## aqueous-phase Ge–H bond breaking by the NH2O⁻ ion in GeH(GeH3)2-H (a molecular model of germanium), 3 further explicit waters, etchant at 1 mol/L, direct path with no adduct
r²SCAN-D4/SMD//B3LYP-D4 results
remark: this method missed its lab check; the change with temperature is unreliable; ωB97M-V's barriers for Ge and SiGe are far above those from measured etch rates
log10 k (Eyring, per bond, k in s⁻¹, 80 °C, 1 M etchant): -5.6

## coherent epitaxial Pd film on Cu(110), 3 monolayers
r²SCAN+rVV10 results
work function Φ: 4.99 eV
shortest adlayer–Cu(substrate) interatomic distance, first adlayer: 2.58 angstrom
q_Bader per atom (first layer): -0.16 e
surface-layer spin moment per atom, magnitude, from Hirshfeld analysis: 0.00 Bohr magnetons
surface-layer d-band centre with respect to the Fermi level: -1.87 eV

## bare Cu(111), (cyclopentadienyl)tris(dimethylamido)hafnium adsorbed on a full inhibitor layer of butylphosphonic acid (bound by BuPO3H2 → PC4H10O3* + ½ H2; 5.4 per nm²), 1.48 nm² cell
rev-vdW-DF2//r²SCAN+rVV10 results
remark: not checked against measurements
adsorption energy for molecular (undissociated) adsorption, negative if favorable: -0.49 eV

## splitting of chemisorbed SiBr2I into adsorbed SiBrI and a bromine adatom on Si-terminated NbSi2(10-12)
rev-vdW-DF2 results
remark: this method missed its lab check
forward activation barrier from the adsorbed reactant: 0.25 eV